DFT results

1. ordered CaAs0.5P3.5 (space group P1, #1): DFT (PBEsol) Hill shear modulus 20.99 GPa, VRH-averaged elastic modulus E 55.12 GPa, VRH Poisson's ratio 0.313, longitudinal sound velocity v_l (polycrystalline) 5.364 km/s, transverse wave speed c_T in a polycrystalline solid 2.798 km/s
2. ZrSn6 (space group Fm-3m, #225): DFT (PBEsol) Hill shear modulus 15.23 GPa, VRH-averaged elastic modulus E 42.41 GPa, C11 75.32 GPa, C12 61.20 GPa, C44 25.31 GPa, VRH Poisson's ratio 0.393
3. Ti4GaAlN2 (space group P-6m2, #187): PET-MAD-S 1.6 (machine-learned potential) Hill shear modulus 118.2 GPa, VRH-averaged elastic modulus E 276.8 GPa, C11 273.1 GPa, C12 46.40 GPa, C13 82.15 GPa, C33 298.0 GPa
4. V5Fe (space group Cmmm, #65): MACE-MPA-0 (machine-learned potential) Hill shear modulus 68.60 GPa, VRH-averaged elastic modulus E 186.5 GPa, VRH Poisson's ratio 0.360, longitudinal sound velocity v_l (polycrystalline) 6.843 km/s, transverse wave speed c_T in a polycrystalline solid 3.204 km/s, Debye temperature Θ_D from the average sound velocity 458.4 K
5. ordered CdS0.6Te0.4 (space group I-4m2, #119): Stillinger-Weber (force field) Hill shear modulus 28.06 GPa, VRH-averaged elastic modulus E 71.17 GPa, C11 84.43 GPa, C12 27.95 GPa, C13 37.76 GPa, C33 85.53 GPa
6. KCuF2 (space group R-3m, #166): DFT (PBEsol) Hill shear modulus 4.89 GPa, VRH-averaged elastic modulus E 13.71 GPa, C11 22.89 GPa, C12 15.44 GPa, C13 26.09 GPa
7. Ca2Zn3Al (space group Cm, #8): PET-OMAD-S (machine-learned potential) Hill shear modulus 28.24 GPa, VRH-averaged elastic modulus E 70.99 GPa, VRH Poisson's ratio 0.257, longitudinal sound velocity v_l (polycrystalline) 4.597 km/s, transverse wave speed c_T in a polycrystalline solid 2.629 km/s, Debye temperature Θ_D from the average sound velocity 317.5 K
8. Lu2TeH4 (space group R-3m, #166): MACE-MPA-0 (machine-learned potential) Hill shear modulus 55.23 GPa, VRH-averaged elastic modulus E 134.3 GPa, C11 149.5 GPa, C12 32.33 GPa, C13 40.44 GPa, C33 190.9 GPa